* NbTiO$_4$ (C2/m): LDA calculated E$_{gap}$ 0.00 eV